Task: estimate the LAK on r2SCAN geometries result for an O atom (bonded to 1 In and 2 Zn; to 1 In and 3 Zn without the defect; 2.99 Å from the defect) at interstitial H (charge -1; as H on metal; nearest metals Zn at 1.6 Å, Zn at 1.6 Å, Zn at 2.6 Å, Zn at 2.7 Å and Zn at 2.9 Å) in amorphous indium zinc oxide with an atomic In:Zn ratio of 1:5 (remark: such values missed their lab check; a learned potential made the glass; the structure isn't a minimum in HSE06; usually not the lowest form at this charge; includes a lasting rearrangement of the glass).
Answer: ¹⁷O quadrupolar coupling constant C_Q -2.83 MHz

Q: What does LAK on r2SCAN geometries give for an O atom (bonded to 1 In and 2 Ga at 1.84 to 2.22 Å) in amorphous indium gallium oxide with an atomic In:Ga ratio of 1:2 (defect-free, quenched sample 6) (remark: such values missed their lab check; a learned potential made the glass)?
A: The ¹⁷O quadrupolar coupling constant C_Q is 4.30 MHz.

Q: What does r2SCAN with semicore states give for an O atom (bonded to 3 In and 1 Zn at 2.06 to 2.18 Å) in amorphous phase of In-Ga-Zn-O with 2:1:2 cation stoichiometry (defect-free, quenched sample 5) (remark: such values missed their lab check; a learned potential made the glass)?
A: The ¹⁷O quadrupolar coupling constant C_Q is -2.04 MHz.

Q: What does r2SCAN give for an O atom (bonded to 2 Ga and 1 Zn; 3.15 Å from the defect) at interstitial H (charge +1; as a hydroxyl; nearest metals Ga at 2.3 Å, Zn at 2.4 Å, Zn at 2.8 Å, Ga at 3.0 Å and Ga at 3.3 Å) in amorphous gallium zinc oxide with an atomic Ga:Zn ratio of 5:1 (remark: such values missed their lab check; a learned potential made the glass)?
A: The ¹⁷O quadrupolar coupling constant C_Q is 5.45 MHz and the EFG asymmetry parameter η is 0.67.

Task: estimate the LAK on r2SCAN geometries result for an O atom (bonded to 3 In and 1 Zn; to 1 In and 2 Zn without the defect; 2.65 Å from the defect) at interstitial H (charge -1; as H on metal; nearest metals Zn at 1.7 Å, In at 1.9 Å, Zn at 2.8 Å, Zn at 3.0 Å and Zn at 3.4 Å) in amorphous In-Zn oxide (In:Zn = 2:1) (remark: such values missed their lab check; a learned potential made the glass; usually not the lowest form at this charge; includes a lasting rearrangement of the glass).
Answer: ¹⁷O quadrupolar coupling constant C_Q -2.01 MHz

Q: What does LAK on r2SCAN geometries give for an O atom (bonded to 1 In and 3 Zn at 1.96 to 2.30 Å) in amorphous indium zinc oxide with an atomic In:Zn ratio of 1:3 (defect-free, quenched sample 5) (remark: such values missed their lab check; a learned potential made the glass)?
A: The ¹⁷O quadrupolar coupling constant C_Q is 2.32 MHz.

Task: estimate the HSE06 on r2SCAN geometries result for an O atom (bonded to 4 In; 3.57 Å from the defect) at an O vacancy (charge 0; the missing O was bonded to 4 In; nearest metals In at 2.0 Å, In at 2.1 Å, In at 2.3 Å, In at 2.8 Å and In at 3.4 Å) in amorphous In2O3 (remark: such values missed their lab check; a learned potential made the glass; the structure isn't a minimum in HSE06; it may ionize in a larger cell).
Answer: ¹⁷O quadrupolar coupling constant C_Q -1.83 MHz

Task: estimate the r2SCAN with semicore states result for an O atom (bonded to 2 In and 1 Ga at 1.82 to 2.09 Å) in amorphous In-Ga-Zn oxide (In:Ga:Zn = 3:1:1) (defect-free, quenched sample 7) (remark: such values missed their lab check; a learned potential made the glass).
Answer: ¹⁷O quadrupolar coupling constant C_Q 5.08 MHz

Q: What does HSE06 on r2SCAN geometries give for an O atom (neighbours Ga at 1.81 Å (which has 4 O), In at 2.07 Å (4 O), In at 2.42 Å (6 O); 2.03 Å from the defect) at an O vacancy (charge +2; the missing O was bonded to 1 In and 2 Ga; nearest metals Ga at 2.0 Å, In at 2.4 Å, Ga at 3.0 Å, Ga at 3.1 Å and Ga at 3.2 Å) in amorphous phase of In-Ga-Zn-O with 1:2:1 cation stoichiometry (remark: such values missed their lab check; a learned potential made the glass)?
A: The ¹⁷O quadrupolar coupling constant C_Q is 6.38 MHz and the EFG asymmetry parameter η is 0.38.

Q: What does LAK on r2SCAN geometries give for an O atom (bonded to 3 Ga; 3.34 Å from the defect) at an O vacancy holding one H (charge -1; as H on metal; the missing O was bonded to 2 Ga and 2 Zn; nearest metals Ga at 1.6 Å, Ga at 2.1 Å, Zn at 2.4 Å, Zn at 3.3 Å and Zn at 3.4 Å) in amorphous gallium zinc oxide with an atomic Ga:Zn ratio of 2:1 (remark: such values missed their lab check; a learned potential made the glass; metals trap two of the electrons; includes a lasting rearrangement of the glass)?
A: The ¹⁷O quadrupolar coupling constant C_Q is 4.38 MHz.

Task: estimate the r2SCAN result for an O atom (bonded to 1 In and 2 Zn; 2.15 Å from the defect) at interstitial H (charge +1; as a hydroxyl; nearest metals Zn at 2.5 Å, In at 2.7 Å, Zn at 3.0 Å, Zn at 3.1 Å and Ga at 3.4 Å) in InGaZnO4 in a low-density amorphous state at 5.24 g/cm³ (remark: such values missed their lab check; a learned potential made the glass; includes a lasting rearrangement of the glass; the sign means little, as η is near 1).
Answer: ¹⁷O quadrupolar coupling constant C_Q -2.41 MHz and EFG asymmetry parameter η 0.99

Task: estimate the r2SCAN result for an O atom (bonded to 4 In; 3.09 Å from the defect) at interstitial H (charge -1; as a hydroxyl; nearest metals In at 2.5 Å, In at 2.6 Å, In at 2.6 Å, In at 2.8 Å and In at 2.9 Å) in amorphous indium zinc oxide with an atomic In:Zn ratio of 5:1 (remark: such values missed their lab check; a learned potential made the glass; it may ionize in a larger cell; metals trap two of the electrons, and in HSE06 such forms are almost never as stable as charge +1).
Answer: ¹⁷O quadrupolar coupling constant C_Q 2.97 MHz and EFG asymmetry parameter η 0.39

Task: estimate the HSE06 on r2SCAN geometries result for an O atom (bonded to 5 Zn; to 4 Zn without the defect; 2.93 Å from the defect) at an O vacancy holding one H (charge +1; as H on metal; the missing O was bonded to 5 Zn; nearest metals Zn at 1.9 Å, Zn at 2.0 Å, Zn at 2.1 Å, Zn at 2.4 Å and Zn at 2.5 Å) in amorphous indium zinc oxide with an atomic In:Zn ratio of 1:2 (remark: such values missed their lab check; a learned potential made the glass).
Answer: ¹⁷O quadrupolar coupling constant C_Q 2.76 MHz

Task: estimate the r2SCAN with semicore states result for an O atom (bonded to 3 In and 1 Zn at 2.06 to 2.19 Å) in amorphous phase of In-Ga-Zn-O with 10:1:1 cation stoichiometry (defect-free, quenched sample 5) (remark: such values missed their lab check; a learned potential made the glass; the sign means little, as η is near 1).
Answer: ¹⁷O quadrupolar coupling constant C_Q -2.54 MHz

Task: estimate the r2SCAN result for an O atom (bonded to 3 Ga; 3.81 Å from the defect) at an O vacancy (charge +2; the missing O was bonded to 2 In and 2 Ga; nearest metals Ga at 1.7 Å, Ga at 2.2 Å, In at 2.5 Å, In at 2.9 Å and Ga at 3.1 Å) in amorphous indium gallium oxide with an atomic In:Ga ratio of 1:5 (remark: such values missed their lab check; a learned potential made the glass; includes a lasting rearrangement of the glass).
Answer: ¹⁷O quadrupolar coupling constant C_Q 5.06 MHz and EFG asymmetry parameter η 0.18

Q: What does r2SCAN with semicore states give for an O atom (bonded to 2 Ga and 1 Zn at 1.81 to 1.93 Å) in amorphous gallium zinc oxide with an atomic Ga:Zn ratio of 1:1 (defect-free, quenched sample 6) (remark: such values missed their lab check; a learned potential made the glass)?
A: The ¹⁷O quadrupolar coupling constant C_Q is 4.80 MHz.